## CdHgSTe [No. 3], bismuth on the tellurium site (BiTe) (next to 2 Cd and 2 Hg), on 1 of 6 sublattice sites
PBE+D4 results
remark: doubtful
net spin magnetisation per cell: 0.172 Bohr magnetons
maximum site-projected spin moment: 0.066 Bohr magnetons

## InGa₂N₃ [No. 186], lead on the indium site (PbIn), on 1 of 6 sublattice sites
RPBE results
remark: doubtful
net spin magnetisation per cell: 0.121 Bohr magnetons
maximum site-projected spin moment: 0.037 Bohr magnetons

## Cs2SnSe3 [C2/m], Sr substituting for Cs (7-fold site), 25% Sr
rSCAN results
net spin magnetisation per cell: 1 Bohr magnetons
maximum site-projected spin moment: 0.215 Bohr magnetons

## α-cristobalite SiO₂, neutral silicon-site vacancy (VSi), supercell size: 24 atoms
PBEsol+D3(BJ) results
net spin magnetisation per cell: 4 Bohr magnetons
maximum site-projected spin moment: 0.764 Bohr magnetons

## ZrSn₂S₆, antimony on the tin site (SbSn) in a sheet, on 1 of 6 sublattice sites
HSE results
remark: doubtful
net spin magnetisation per cell: 1 Bohr magnetons

## In₂GaAl₂P₅ [No. 8], neutral phosphorus-site vacancy (VP) (site 1 of 5), supercell size: 30 atoms
r²SCAN+rVV10 results
remark: doubtful: the moment doesn't fit the electron count, so bands are partly filled on this k-mesh
net spin magnetisation per cell: 0.628 Bohr magnetons
maximum site-projected spin moment: 0.048 Bohr magnetons

## B-Nb₂O₅ [No. 15], phosphorus on the oxygen site (PO) (next to 1 Nb), on 1 of 20 sublattice sites
GGA-PBEsol results
remark: doubtful
net spin magnetisation per cell: 0.473 Bohr magnetons
maximum site-projected spin moment: 0.172 Bohr magnetons

## α-Si₃N₄ [No. 159], sulfur on the nitrogen site (SN) (site 2 of 4), on 1 of 16 sublattice sites
TPSS results
net spin magnetisation per cell: 0.938 Bohr magnetons
maximum site-projected spin moment: 0.043 Bohr magnetons